Calculations on the (103) surface of Y2BiO2 [I4/mmm] (ending in O over Y2Bi) with r2SCAN yield an E_surf of 0.84 J/m2.

With r2SCAN+rVV10, we obtain for the (100) surface of Hg3ZnS4 [P-43m] (ending in half a plane of Hg over 2 S) an E_surf of 0.35 J/m2.

With r2SCAN, we obtain for the Si1 Ti1(010) surface [Cmcm, no. 63] (terminated by Ti over Si) an E_surf of 2.05 J/m2.

With r2SCAN, we obtain for the (100) surface of FeCu2Al7 [P4/mnc] (ending in Cu over 2 Al) an E_surf of 1.76 J/m2.

With r2SCAN+rVV10, we obtain for the Au4 Sb2 Sr3(001) surface [C2/m, no. 12] (terminated by Au over Sr and Sb) an E_surf of 0.78 J/m2.

With r2SCAN, we obtain for the (11-1) surface of ZnSe2O5 [C2/c] (ending in O over Se) an E_surf of 0.17 J/m2.

Calculations on the oxide argyrodite Li6O(PO4)Br(110) surface (terminated by 2 Li over O) with r2SCAN yield an E_surf of 0.66 J/m2.

With r2SCAN+U, we obtain for the As1 Bi1 Mn1 O5(010) surface [P-1, no. 2] (terminated by a half layer of O over a half layer of Bi, a half layer of Bi, a half layer of O and O) an E_surf of 0.63 J/m2.